DFT results

| Compound | Space group | Case | Method | E_form [eV] |
|---|---|---|---|---|
| TaNb₃N₄ | P-6m2, No. 187 | neutral vacancy on the Nb sublattice (site 2 of 2), pure-element reservoirs, 32-atom supercell | PET-OMAD-S (machine-learned potential) | 3.0 |